| formula | method | remark | activation energy along the proposed path, from separately adsorbed reactants [eV] |
|---|---|---|---|
| Mo(110) surface reaction step Zn(C₂H₅)(s) + MoO₂I₂(s) → Zn(C₂H₅)I(s) + MoO₂I(s), with (s) denoting an adsorbed surface species | RPBE//rev-vdW-DF2 | close to its periodic image, so may depend on the cell's size; no saddle, and the path may rise further; a reactant or product has no intact minimum | 0.85 |
| AlCl + H → Al + HCl (all species adsorbed on Ir(111)) | optB88-vdW//rev-vdW-DF2 | the same calculation in rev-vdW-DF2 missed its lab check; no saddle was found on the path; the top lies below the separated reactants or products | 2.18 |
| Ru(0001) surface reaction step Al(CH₃)₃(s) + RuF₅(s) → Al(CH₃)₃F(s) + RuF₄(s), with (s) denoting an adsorbed surface species | optB88-vdW//rev-vdW-DF2 | the same calculation in rev-vdW-DF2 missed its lab check; a lower path, on which other bonds change too, may exist; no saddle, as the path falls straight to the products; further bonds break past the saddle | 0.27 |